Simulation summary

formula; space group; system; measured; method; result
hexagonal close-packed Zn; -; (0001) plane strained biaxially by +1.2%; "unstrained Zn (distorted hcp, P63/mmc): density 7.13 g/cm³; unstrained Zn (hcp, P63/mmc): a = 2.665, c = 4.947 Å (298 K)"; PBEsol; "unit-cell parameter a 2.665 Å; cell parameter along the c axis 4.600 Å; density 7.673 g/cc; mean nearest-neighbour (NN) spacing 2.665 Å; min. Zn–1NN distance 2.665 Å; distance from zinc to the furthest atom in its first coordination sphere 2.767 Å"
SrCd2P2; C2/m; -; -; PBEsol; "unit-cell parameter a 7.471 Å; unit cell dimension b 4.315 Å; cell parameter along the c axis 7.190 Å; density 5.363 g/cc; mean nearest-neighbour (NN) spacing 2.712 Å; average nearest-neighbor distance around Sr (CN = 6) 3.081 Å"